When Ca$_{2}$Pd$_{2}$In in C2/c, no. 15 is calculated with DFT (LDA), the average DOS within approximately ±0.4 eV of the Fermi level is 0.439 states/eV per atom.